Calculated properties

clean molybdenum (110) surface, ordered monolayer of the phosphonic acid C6H7O3P (R-PO(OH)2 → RPO3H* + ½ H2, R = phenyl), packing density 4.09 molecules/nm², 2 per supercell | rev-vdW-DF2 (remark: not checked against measurements) | reaction energy per molecule (from the uncoated surface and the gas, negative if favourable) -3.07 eV | reaction energy per area (from the uncoated surface and the gas, negative if favourable) -12.5 eV/nm² | work function of the uncoated surface 4.84 eV
quartz (SiO2) in P3_221, trigonal, point defect Zr(Si) | DD-RSH-CAM (remark: less sure for a partly filled d or f shell; the carriers may be the host's own; the host's gap may be too wide) | transition level above valence band (0/-2) 9.40 eV | transition level below conduction band (0/-2) 1.53 eV
reaction Ru(CH2CHCHCH2)(CO)3(g) → Ru(s) + 4 C(s) + 3/2 CO2(g) + 3/2 CH4(g) | optB88-vdW//rev-vdW-DF2 (remark: this method missed its lab check, putting depositions too far uphill) | electronic reaction energy -3.26 eV | reaction free energy with each gas at 1 bar (200 °C) -4.19 eV | reaction free energy with each gas at 1 bar (300 °C) -4.38 eV | reaction free energy with each gas at 1 bar (400 °C) -4.55 eV
second transition state in the aqueous cleavage of the Ge-Ge bond of Ge(GeH3)(OH)2-GeH3 (a cluster model of germanium) by F⁻ with NH4⁺, 3 further explicit waters, etchant at 1 mol/L, its parts already together, associative path; at this point: Ge-Ge breaks | ωB97M-V/SMD//B3LYP-D4 | Ge-Ge Wiberg bond order (bond to the leaving group) 0.15 | intrinsic atomic orbital charge on the central Ge 1.33 e | intrinsic atomic orbital charge on the leaving Ge -0.39 e
CH3CH2CH2N(CH3)CH3(ads) → CH3CHCH2N(CH3)CH3(ads) + H(ads) on NiSi(111) with mixed Ni/Si termination | harmonic transition-state theory on RPBE//rev-vdW-DF2 | log10 of the forward rate constant in s⁻¹ (200 °C) -2.2 | log10 of the forward rate constant in s⁻¹ (300 °C) 0.3 | log10 of the forward rate constant in s⁻¹ (400 °C) 2.1 | log10 of the backward rate constant in s⁻¹ (300 °C, per site at unit coverages) -3.0 | log10 of the reaction probability per collision from the gas (300 °C) -16.9
the transition state of the gas-phase addition MoOF4 + BH3 → MoH(BH2O)F4, singlet path, step 1 of 2 | ωB97X-D3(BJ) | B-H distance (bond that the reaction breaks) 1.22 Å | B-H Mayer bond order (bond that the reaction breaks) 0.84 | Mo-H distance (bond that the reaction forms) 2.50 Å | Mo-H Mayer bond order (bond that the reaction forms) 0.15 | B-O distance (bond that the reaction forms) 1.87 Å | B-O Mayer bond order (bond that the reaction forms) 0.33
reaction chd* → cyclo[CH2CHCHCHCHCH]* + H* on Al-terminated γ-TiAl(110), chd: 1,3-cyclohexadiene | harmonic transition-state theory on rev-vdW-DF2 (remark: this method missed its lab check on barriers) | log10 of the forward rate constant in s⁻¹ (200 °C) 5.8 | log10 of the forward rate constant in s⁻¹ (300 °C) 6.9 | log10 of the forward rate constant in s⁻¹ (400 °C) 7.7 | log10 of the backward rate constant in s⁻¹ (300 °C, per site at unit coverages) 4.2 | log10 of the reaction probability per collision from the gas (300 °C) -3.8
low-density a-InGaZnO4 (ρ = 5.53 g/cm³), O atom (bonded to 2 In, 1 Ga and 1 Zn; 2.99 Å from the defect) at an O vacancy holding one H (charge -1; as H on metal; the missing O was bonded to 1 In, 1 Ga and 1 Zn; nearest metals Ga at 1.8 Å, Zn at 1.9 Å, In at 2.6 Å, Ga at 2.8 Å and Ga at 3.4 Å) | r2SCAN meta-GGA (remark: such values missed their lab check; a learned potential made the glass; metals trap two of the electrons, and in HSE06 such forms are almost never as stable as charge +1) | quadrupole coupling C_Q of ¹⁷O -2.10 MHz | field-gradient asymmetry η 0.28
wurtzite ZnO in P63mc, Cu on Zn's site next to a vacancy of Zn, charge -1, spin 1, about Cs symmetry, nucleus: Zn with 4 O at 1.96 to 2.01 Å, 3.28 Å from the atom with the most spin, mean of 2 alike | DD-PBE0 on HSE06 geometries (remark: the isotropic part lacks core polarization) | isotropic ⁶⁷Zn hyperfine coupling a -2.44 MHz | axial ⁶⁷Zn hyperfine coupling b (A∥ = a + 2b) -0.24 MHz
wz-GaN with a cation-site Lu concentration of 16.7%, 0 GPa, Ga40Lu8N48 quasirandom supercell, single configuration | r2SCAN+rVV10 | effective coordination number of Ga 4.0 | mean bond length of Ga 1.956 Å | effective coordination number of Lu 4.0 | mean bond length of Lu 2.156 Å | effective coordination number of N 3.8 | mean bond length of N 1.975 Å
zinc-blende InP in F-43m, cubic, point defect Ta(In) | r2SCAN+rVV10 | Bader charge of the Ta atom (defect charge +2) 1.74 e | Bader charge of the Ta atom (defect charge +1) 1.61 e | Bader charge of the Ta atom (defect charge 0) 1.44 e
Pb2ZrTiO6 in R3m, La on Pb's site, on the 3a site with 9 O neighbours at a mean 2.77 Å | HSE06 hybrid DFT (remark: less sure for a partly filled d or f shell; a lower state may be missing; the host's gap is unsure; this method missed its lab check) | transition level above valence band (+1/0) 3.28 eV | transition level below conduction band (+1/0) 0.65 eV
(CH3)2NNH2/Rh(111) | rev-vdW-DF2 (remark: this method missed its lab check) | adsorption energy (negative if bound) -1.70 eV | formation energy (against CH4(g), NH3(g) and H2(g)) 1.69 eV
RbAu3Ga2 in Pnma, r2SCAN structure, axes b < c < a | HSE06 + Boltzmann transport with a constant mean free path (remark: the same calculation in r2SCAN missed its lab check; so anisotropic that a polycrystal's value can lie far from the mean) | ordinary weak-field Hall coefficient at 295 K (negative if electron-like) (field along a) -14.1 ×10⁻¹⁰ m³/C | ordinary weak-field Hall coefficient at 295 K (negative if electron-like) (field along b) 21.6 ×10⁻¹⁰ m³/C | ordinary weak-field Hall coefficient at 295 K (negative if electron-like) (field along c) 6.13 ×10⁻¹⁰ m³/C | ordinary weak-field Hall coefficient at 295 K (negative if electron-like) (averaged over directions) 4.54 ×10⁻¹⁰ m³/C
wurtzite AlN, V(Al)–Be(Al) complex, N↑ − N↓ equivalent to 0 μB at q = 0 and 1 μB at q = -1 | HISS + one-dimensional multiphonon theory with HSE06 coupling (remark: the spin is unsure; may be a broken-symmetry spin state; other routes probably dominate; such values missed their lab check badly, and real capture can be far faster) | direct multiphonon capture cross-section at 300 K (hole capture at charge -1) 4.8e-17 cm²
SiH2F(ads) → SiH2(ads) + F(ads) on Ti5Si3(0001) with mixed Si/Ti termination | harmonic transition-state theory on RPBE//rev-vdW-DF2 (remark: the program warned about an electronic state; its magnetic state may differ from rev-vdW-DF2's; the barrier may be too low, as DFT didn't follow the whole path) | log10 of the forward rate constant in s⁻¹ (200 °C) 8.2 | log10 of the forward rate constant in s⁻¹ (300 °C) 9.1 | log10 of the forward rate constant in s⁻¹ (400 °C) 9.7